DFT results

NbNi4Ga [C2/m], +1% biaxial strain in the (010) plane
functional: SevenNet-0 (machine-learned potential)
lowest zone-center optical phonon frequency (negative if imaginary): 90.91 cm-1

AlInP₂ [P4̄m2, no. 115]
functional: HISS+SOC
computed smallest valence-to-conduction band gap at the same k-point: 2.400 eV
experimental value: Al0.5In0.5P (alloy, F-43m): smallest direct gap 2.61 eV (film, 6e+17 carriers per cm³, p-type cladding layer in laser structure, photoreflectance)

LuPd₂Sb₂Zr [P3̄m1, no. 164]
functional: r²SCAN
volume: 20.7 Å3/atom

Hg₃MgS₂Se₂ [R3̄m, no. 166]
functional: r²SCAN+SOC
remark: doubtful: it includes the strain energy of another functional's geometry
formation energy: -0.46 eV per atom

BiSeBr [P63mc], +0.75% biaxial strain in the (0001) plane
functional: LDA
volume: 29.8 Å3/atom

Ti3Nb3Si4 [Amm2]
functional: PET-OMAD-S (machine-learned potential)
lowest zone-center optical phonon frequency (negative if imaginary): 126.7 cm-1

Cd₄MgO₆Zn [Pm, no. 6]
functional: GGA-PBEsol
bulk modulus: 89 GPa

O₈Pd₃ [R3̄, no. 148], constrained to the Ni₃O₈ lattice
functional: r²SCAN
remark: without LO-TO splitting
highest-frequency Γ mode without LO–TO splitting: 889 cm-1

Be2Zn3SSe4 [R3m]
functional: HSE06
volume: 20.1 Å3/atom

VW [Amm2]
functional: LAK
remark: doubtful
DOS within ~0.2 eV of E_F: 0.953 states/eV per atom

BeTe [F4̄3m, no. 216]
functional: HSE06
remark: doubtful: it includes the strain energy of another functional's geometry
energy difference ΔE with respect to the wurtzite phase: -6.18 meV per atom

As₃BGa₂ [P3m1, no. 156]
functional: LDA (VWN)
remark: doubtful: the gap is so narrow that the bands may be crossed or inverted
computed band gap E_g: 0.11 eV